Simulation summary

Crystal & Symmetry & Case & Functional & ¹⁷O NQCC [MHz] & Integrated spin magnetization in the atom's Voronoi volume [electrons] \\
\hline
monoclinic hafnium oxide & - & Al_Hf-Ta_Hf, charge -1, spin 1/2, about C1 symmetry, nucleus: O with 1 Ta at 2.02 Å and 2 Hf at 2.09 to 2.12 Å, 2.02 Å from the atom with the most spin & r2SCAN on HSE06 geometries & -1.32 & 0.026 \\
monoclinic zirconia & P21/c & Hf_Zr-Ta_Zr, charge 0, spin 1/2, about C1 symmetry, nucleus: O with 1 Ta at 2.01 Å and 2 Zr at 2.10 to 2.16 Å, 2.01 Å from the atom with the most spin & r2SCAN on HSE06 geometries & -1.37 & 0.023 \\
α-alumina & - & Cl_O-Ge_Al, charge -1, spin 1/2, about C1 symmetry, nucleus: O with 4 Al at 1.87 to 1.99 Å, 2.78 Å from the atom with the most spin, mean of 2 alike & r2SCAN on HSE06 geometries & 2.37 & 0.053 \\
monoclinic gallium oxide & - & Be_Ga-Li_Ga, charge 0, spin 1/2, on the Ga site with 4 O at a mean 1.84 Å and the Ga site with 4 O at a mean 1.84 Å, about C1 symmetry, nucleus: O with 2 Ga at 1.87 to 1.96 Å and 1 Li at 1.93 Å, with the most spin & r2SCAN on HSE06 geometries & -7.66 & 0.598 \\